DFT results

At the GGA-PBEsol level, WCoCuAl (Pmm2) shows an E_f of 0.04 eV atom⁻¹. At the PBE+D3(BJ) level, ordered NbWS0.5Se3.5 (P3m1) (at 2 gigapascals) shows a ΔV/V of -3.484 %. At the GGA-PBEsol level, InAlO3 (R32) ((10-10)-plane biaxial strain: +1%) shows a calculated smallest direct gap of 2.734 eV. According to DFT-LDA, PtNiGeSi (Pmn21) has a density of states N(E) averaged over approximately E_F ± 0.2 eV of 0.283 states/eV per atom. According to r²SCAN, SiGe5N8 (R-3m) has a density of 6.194 g/cc, an avg. NN distance r_NN of 1.905 Å, a unit cell dimension a of 5.760 Å, a lattice constant c of 14.09 Å and an average Si-site bond length (6 nearest neighbors) of 1.918 Å. According to WC, Sr2MnS4 (I4/mmm) ((001)-plane biaxial strain: +2.4%) has a density of states N(E) averaged over approximately E_F ± 0.2 eV of 0.509 states/eV per atom, a spin polarization near E_F of 23.40 % and a largest on-site spin moment of 3.042 μ_B. According to GGA-PBE, WPb2 (P6222) (at 1 GPa) has a volume per atom of 22.5 Å³ per atom. According to PBE+D3(BJ), orthorhombic SiS2 (Ibam) (-1.5% uniaxial strain along [010]) has a hole effective mass (harmonic mean over directions) of 1.512 mₑ, an energy relative to the unstrained structure of 0.109 meV atom⁻¹ and a longitudinal stress in uniaxial tension (+) or compression (−) of -0.085 GPa. According to GGA-PBEsol, In2AlAsSb2 (I-4m2) has a volume per atom of 30.6 Å³ per atom. According to B3PW91, ordered In0.5Al0.5P (P-4m2) has a calculated band gap of 2.78 eV. Experimentally, In0.5Al0.5P (alloy, F-43m) has a smallest direct gap of 2.61 eV (film, 6e+17 carriers per cm³, p-type cladding layer in laser structure, photoreflectance). At the GGA-PBE level, Hf2ZrC3 (I4/mmm) shows a density of states N(E) averaged over approximately E_F ± 0.2 eV of 0.136 states/eV per atom. At the PET-MAD-S 1.6 (machine-learned potential) level, cubic Ti2C ((110)-plane biaxial strain: -0.8%) shows a volume per atom of 13.1 Å³ per atom. At the r²SCAN level, ordered Cd0.6Hg0.4Te (R3m) (at 0.5 gigapascals) shows a volume per atom of 35.0 Å³ per atom. At the PBE+D3(BJ) level, Mo3ReS7Te (Cm) (+2.25% equibiaxial strain in (100), other strain components zero) shows an avg. NN distance r_NN of 2.430 Å, a minimum first-shell distance around Mo of 2.410 Å and a d_max from Mo to its first coordination shell of 2.452 Å. According to PET-OMAD-S+D3(BJ) (machine-learned potential), ScInN2 (R-3m) (+2% biaxial strain in the (10-10) plane) has a softest optical mode frequency at q = 0 (negative if unstable) of 127.6 cm⁻¹. At the GGA-PBEsol level, Au2PbSnTe4 (I-4) shows an E_f of -0.02 eV atom⁻¹.